DFT results

InAl₃Sb₄ [P4̄3m], conduction electrons by HSE06+SOC → largest ratio of power factor to scattering time at 300 K 19 ×10¹⁰ W/(m K² s), largest ratio of power factor to scattering time at 600 K 65 ×10¹⁰ W/(m K² s), largest ratio of power factor to scattering time at 900 K 120 ×10¹⁰ W/(m K² s)